First-principles data

1. Ti2SnC (R-3m): r2SCAN volume per atom 15.1 A^3/atom
2. CsTlCdSe2 (C2/m, No. 12): r2SCAN+rVV10 computed bandgap 1.66 eV
3. TiV2Pt (Ama2): r2SCAN formation energy from the elements -0.57 eV atom⁻¹
4. Mg4Pd5Bi4 (R3m, No. 160): r2SCAN formation energy from the elements -0.49 eV atom⁻¹
5. Ti4RhIr3 (I4/mmm, No. 139): r2SCAN plasma energy 5.23 eV, rms Fermi velocity ⟨v_F²⟩^(1/2) 4.01 ×10⁵ m/s, ρλ 7.99 ×10⁻¹⁶ Ω m², minimum plasma frequency 4.62 eV, largest principal value of ωp 6.28 eV, figure of merit ρλ along the optimal transport axis 6.15 ×10⁻¹⁶ Ω m²
6. VMo2Mn5B2 (P4/mbm, No. 127): r2SCAN V 3d partial density of states at the Fermi level per eV per V atom 0.53, Mo 4d partial density of states at the Fermi level per eV per Mo atom 0.91, Mn 3d partial density of states at the Fermi level per eV per Mn atom 0.77, B 2p partial density of states at the Fermi level per eV per B atom 0.14
7. CsRb2CrO4 (I-42m, No. 121): r2SCAN+U electric field gradient (EFG) Vzz at oxygen nuclei 3.82 ×10²¹ V/m², EFG asymmetry parameter η at the O site 0.68, modulus of the oxygen nuclear quadrupole coupling e²Qq/h 2.37 MHz, highest nuclear quadrupole resonance frequency of oxygen 0.660 MHz
8. ZnGa2Br8 (C2/m, No. 12): r2SCAN+rVV10 electron mass in a direction 4° away from the perpendicular to the b–c plane 0.44 m0, electron effective mass along [010] 0.63 m0, electron effective mass at 4° from the c axis 1.2 m0